With transition-state theory on ωB97M-V//r²SCAN+rVV10, we obtain for the reaction APTES → C9H22NO3Si* + H* (by N-H scission, opening one of the surface's Si-O bonds; APTES = (3-aminopropyl)triethoxysilane) on methylated amorphous SiO2 (a model of SiOCH), with 2.8 Si-CH3 and 1.4 OH per nm² (1.45 nm² cell, gas at 10 Pa) (remark: r2SCAN+rVV10 missed its lab check on sticking probabilities; one patch of a glass that a learned potential made; the slab may have a lower form; with estimated vibrations) a common logarithm of the forward reaction rate coefficient (per second, from the adsorbed state) at 250 °C of -1.3. Calculations on the reaction N-H* + Mo(C6H6)2 → N-Mo(C6H6)(C6H6·H)* on β-Si₃N₄(0001) with mixed OH/NH termination (6.0 and 6.0 groups per nm², respectively) (1.50 nm² cell, gas at 10 Pa) with transition-state theory on optB88-vdW//r²SCAN+rVV10 (remark: r2SCAN+rVV10 missed its lab check on sticking probabilities; a higher saddle may lie on the way; a lower path may exist; from a constrained structure, not a true saddle; its electronic state is in doubt; the path was followed in a higher electronic state; the saddle may be that of another motion; the slab has a lower form; with estimated vibrations) yield a common logarithm of the forward reaction rate coefficient (per second, from the adsorbed state) at 250 °C of -13.8.